{"formula": "LiYPtGe2", "sg": "I-4m2", "xc": "DFT (r2SCAN)", "reflectance at a wavelength of 450 nm [%]": 44, "reflectance at a wavelength of 550 nm [%]": 47, "reflectance at a wavelength of 633 nm [%]": 42, "reflectance at a wavelength of 650 nm [%]": 44}
{"formula": "Eu2SiN3", "sg": "Cmce", "xc": "DFT (r2SCAN)", "reflectance at a wavelength of 450 nm [%]": 19, "reflectance at a wavelength of 550 nm [%]": 19, "reflectance at a wavelength of 633 nm [%]": 22, "reflectance at a wavelength of 650 nm [%]": 22}
{"formula": "Zr4NiCu", "sg": "I422", "xc": "DFT (r2SCAN)", "reflectance at a wavelength of 450 nm [%]": 57, "reflectance at a wavelength of 550 nm [%]": 59, "reflectance at a wavelength of 633 nm [%]": 66, "reflectance at a wavelength of 650 nm [%]": 68}
{"formula": "ScMnC2", "sg": "P63/mmc", "xc": "DFT (r2SCAN)", "reflectance at a wavelength of 450 nm [%]": 45, "reflectance at a wavelength of 550 nm [%]": 42, "reflectance at a wavelength of 633 nm [%]": 41, "reflectance at a wavelength of 650 nm [%]": 41}
{"formula": "Sc6InAs2Se3", "sg": "C2/m", "xc": "DFT (r2SCAN)", "reflectance at a wavelength of 450 nm [%]": 31, "reflectance at a wavelength of 550 nm [%]": 35, "reflectance at a wavelength of 633 nm [%]": 40, "reflectance at a wavelength of 650 nm [%]": 41}
{"formula": "Sc5Mg2Hf", "sg": "I4/mmm", "xc": "DFT (r2SCAN)", "reflectance at a wavelength of 450 nm [%]": 52, "reflectance at a wavelength of 550 nm [%]": 57, "reflectance at a wavelength of 633 nm [%]": 57, "reflectance at a wavelength of 650 nm [%]": 56}
{"formula": "Ca5Pd6Ag", "sg": "Immm", "xc": "DFT (r2SCAN)", "reflectance at a wavelength of 450 nm [%]": 38, "reflectance at a wavelength of 550 nm [%]": 60, "reflectance at a wavelength of 633 nm [%]": 63, "reflectance at a wavelength of 650 nm [%]": 64}
{"formula": "Y2Ir4ZnGa3", "sg": "P-4m2", "xc": "DFT (r2SCAN)", "reflectance at a wavelength of 450 nm [%]": 56, "reflectance at a wavelength of 550 nm [%]": 55, "reflectance at a wavelength of 633 nm [%]": 57, "reflectance at a wavelength of 650 nm [%]": 57}
{"formula": "Sr6AgIn5", "sg": "Cmmm", "xc": "DFT (r2SCAN)", "reflectance at a wavelength of 450 nm [%]": 58, "reflectance at a wavelength of 550 nm [%]": 59, "reflectance at a wavelength of 633 nm [%]": 60, "reflectance at a wavelength of 650 nm [%]": 60}
{"formula": "KCePdSe3", "sg": "P21/m", "xc": "r2SCAN+rVV10", "reflectance at a wavelength of 450 nm [%]": 24, "reflectance at a wavelength of 550 nm [%]": 26, "reflectance at a wavelength of 633 nm [%]": 27, "reflectance at a wavelength of 650 nm [%]": 27}
{"formula": "BaRhPF", "sg": "P4/nmm", "xc": "DFT (r2SCAN)", "reflectance at a wavelength of 450 nm [%]": 27, "reflectance at a wavelength of 550 nm [%]": 37, "reflectance at a wavelength of 633 nm [%]": 28, "reflectance at a wavelength of 650 nm [%]": 26}
{"formula": "Ti4V2Si3C3", "sg": "C2/c", "xc": "DFT (r2SCAN)", "reflectance at a wavelength of 450 nm [%]": 46, "reflectance at a wavelength of 550 nm [%]": 46, "reflectance at a wavelength of 633 nm [%]": 46, "reflectance at a wavelength of 650 nm [%]": 46}
{"formula": "CaIr3Sn7", "sg": "R-3c", "xc": "DFT (r2SCAN)", "reflectance at a wavelength of 450 nm [%]": 51, "reflectance at a wavelength of 550 nm [%]": 49, "reflectance at a wavelength of 633 nm [%]": 53, "reflectance at a wavelength of 650 nm [%]": 53}
{"formula": "Zr2Pd3Cu2", "sg": "C2/m", "xc": "DFT (r2SCAN)", "reflectance at a wavelength of 450 nm [%]": 50, "reflectance at a wavelength of 550 nm [%]": 47, "reflectance at a wavelength of 633 nm [%]": 52, "reflectance at a wavelength of 650 nm [%]": 53}
{"formula": "Sr3Al11", "sg": "Immm", "xc": "DFT (r2SCAN)", "reflectance at a wavelength of 450 nm [%]": 66, "reflectance at a wavelength of 550 nm [%]": 63, "reflectance at a wavelength of 633 nm [%]": 62, "reflectance at a wavelength of 650 nm [%]": 61}
{"formula": "BaMg2Al2", "sg": "I4/mmm", "xc": "DFT (r2SCAN)", "reflectance at a wavelength of 450 nm [%]": 50, "reflectance at a wavelength of 550 nm [%]": 52, "reflectance at a wavelength of 633 nm [%]": 58, "reflectance at a wavelength of 650 nm [%]": 59}
{"formula": "Sc4RhGa2Al", "sg": "R-3m", "xc": "DFT (r2SCAN)", "reflectance at a wavelength of 450 nm [%]": 45, "reflectance at a wavelength of 550 nm [%]": 49, "reflectance at a wavelength of 633 nm [%]": 50, "reflectance at a wavelength of 650 nm [%]": 50}
{"formula": "Y6ZnTe5", "sg": "C2/m", "xc": "r2SCAN+rVV10", "reflectance at a wavelength of 450 nm [%]": 23, "reflectance at a wavelength of 550 nm [%]": 28, "reflectance at a wavelength of 633 nm [%]": 32, "reflectance at a wavelength of 650 nm [%]": 33}
{"formula": "CdZnAsBr", "sg": "R3m", "xc": "r2SCAN+rVV10", "reflectance at a wavelength of 450 nm [%]": 26, "reflectance at a wavelength of 550 nm [%]": 26, "reflectance at a wavelength of 633 nm [%]": 27, "reflectance at a wavelength of 650 nm [%]": 26}
{"formula": "YPd12In3", "sg": "P4/mmm", "xc": "DFT (r2SCAN)", "reflectance at a wavelength of 450 nm [%]": 55, "reflectance at a wavelength of 550 nm [%]": 66, "reflectance at a wavelength of 633 nm [%]": 60, "reflectance at a wavelength of 650 nm [%]": 59}
{"formula": "Ca2ScHfBi4", "sg": "P2/m", "xc": "r2SCAN+rVV10", "reflectance at a wavelength of 450 nm [%]": 32, "reflectance at a wavelength of 550 nm [%]": 35, "reflectance at a wavelength of 633 nm [%]": 42, "reflectance at a wavelength of 650 nm [%]": 44}
{"formula": "Ca5Ir19P12", "sg": "P-62m", "xc": "DFT (r2SCAN)", "reflectance at a wavelength of 450 nm [%]": 45, "reflectance at a wavelength of 550 nm [%]": 47, "reflectance at a wavelength of 633 nm [%]": 45, "reflectance at a wavelength of 650 nm [%]": 45}
{"formula": "Pd2ZnIn", "sg": "Fm-3m", "xc": "DFT (r2SCAN)", "reflectance at a wavelength of 450 nm [%]": 32, "reflectance at a wavelength of 550 nm [%]": 54, "reflectance at a wavelength of 633 nm [%]": 79, "reflectance at a wavelength of 650 nm [%]": 82}
{"formula": "SrRh2Al10", "sg": "Cmcm", "xc": "DFT (r2SCAN)", "reflectance at a wavelength of 450 nm [%]": 62, "reflectance at a wavelength of 550 nm [%]": 63, "reflectance at a wavelength of 633 nm [%]": 62, "reflectance at a wavelength of 650 nm [%]": 62}